Simulation summary

| formula | space group | case | theory | remark | result |
|---|---|---|---|---|---|
| bare C54-TiSi2(001) | - | surface Ti atom (bonded to H and 8 Si, and to Se of the adsorbate; level with the adsorbate-free surface's top heavy atom) beside reacted H2Se (split into HSe (on Si and Ti) and H (on Si and Ti)), coverage 0.64 per nm² | r2SCAN on r2SCAN+rVV10 geometries | the thin slab distorts; the surface is metastable, as it has a lower form; other products may be lower | Ti Bader charge (ground state) 1.31 e; q_Bader(Ti) with the core hole (hole charge included) 0.90 e |
| clean (101) face of TiO2 in the anatase structure | - | surface Ti atom (bonded to 5 O, and to O of the adsorbate; 0.8 Å below the adsorbate-free surface's top heavy atom) beside intact adsorbed O3, adsorbate coverage of 0.86 per nm² | r2SCAN on r2SCAN+rVV10 geometries | - | Ti Bader charge (ground state) 2.29 e; q_Bader(Ti) with the core hole (hole charge included) 2.09 e |
| bixbyite In2O3 | Ia-3, No. 206 | (O_{i}–Ti_{In}) defect complex, charge +1, on the In site with 6 O at 2.13 to 2.23 Å, atom: Ti with 7 O at 1.97 to 2.15 Å, part of the defect | r2SCAN | - | net Bader charge on Ti in the ground state 2.29 e |
| a-Ta2O5 (4.7 OH/nm²) | - | Ti atom (in Cl3Ti; bonded to 3 Cl, and to 3 O of the surface) of the adsorbed product of the step O-H* + TiCl4 → O-TiCl3* + HCl, adsorbate coverage of 0.79 per nm² | r2SCAN on r2SCAN+rVV10 geometries | one small patch, and a learned potential made the glass; the surface is metastable, as it has a lower form; the product may have lower forms | Ti Bader charge (ground state) 2.17 e |